- monoclinic RhBr₃ in C2/m, monoclinic: r2SCAN+rVV10 min. optical phonon freq. at Γ (imag. as negative) 77.97 cm-1
- rhombohedral Be₂CdZn₂S₅ in R3m, rhombohedral, at 4 GPa: r2SCAN (remark: without LO-TO splitting) maximum zone-center phonon frequency (no LO-TO splitting) 657 cm-1
- HfSiGe2O8 in C2/m: AM05 average electron effective mass 0.34 m₀
- Lu2ZnTiO6 in R-3: MS-B86bl reciprocal of the direction-averaged inverse hole effective mass 1.071 m₀
- BaCN2 in R-3m, +1% biaxial strain in the (0001) plane: HSE06 lattice parameter a 4.340 angstrom, unit cell dimension c 15.20 angstrom, crystal density 3.563 g/cm3, mean NN distance 1.629 angstrom, d_min(C–first shell) 1.230 angstrom, longest C bond length in the first coordination shell 1.230 angstrom [experiment: unstrained BaCN2 (orthorhombic, Pn21a or Pnma): density 3.11 g/cm³ (single crystal, X-ray density, X-ray diffraction)]
- monoclinic Ca₄PI₅ in C2/m, monoclinic: r2SCAN (remark: doubtful) average electron effective mass 0.65 m₀
- cubic Ni₂GeO₄ in Fd3̄m, cubic, +2% biaxial strain in the (001) plane, other dimensions held: mTASK net magnetization 0.57 Bohr magnetons per atom
- rhombohedral CsNbO₃ in R3m, rhombohedral: vdW-DF2 (remark: without LO-TO splitting) maximum zone-center phonon frequency (no LO-TO splitting) 654 cm-1